| compound | space group | system | functional | remark | result |
|---|---|---|---|---|---|
| P-6m2 WN(10-12) on I4mm Pb2ZrTiO6(110) [perovskite (100)] | - | - | r2SCAN+rVV10 with HSE06 band edges | this method failed a lab check: a barrier's change between two metals on one substrate | electron Schottky barrier 0.26 eV; hole Schottky barrier 2.85 eV |
| zirconium iron boride (Zr2Fe5B4) | Fmmm, No. 69 | - | r2SCAN + SOC | - | orbital moment μL of Zr for b-axis magnetisation -0.016 Bohr magnetons |
| Pd5AuP | P4/mmm | 197Au Mössbauer spectrum | r2SCAN | - | quadrupole splitting (QS) at the Au site 0.27 mm/s; electric field gradient Vzz at Au 2.53 ×10²¹ V/m²; (Vxx − Vyy)/Vzz at the Au site 0.00 |
| B6P (boron subphosphide) | R-3m, No. 166 | vacant B site (Va_B), 18h site at (0.1, 0.9, 0.38) | HSE06 | - | charge-state transition level (+1/0) referenced to the VBM 1.08 eV; charge-state transition level (+1/0) under the CBM 2.14 eV; charge-state transition level (0/-1) referenced to the VBM 1.78 eV; charge-state transition level (0/-1) under the CBM 1.44 eV; charge-state transition level (-1/-2) referenced to the VBM 3.04 eV; charge-state transition level (-1/-2) under the CBM 0.17 eV |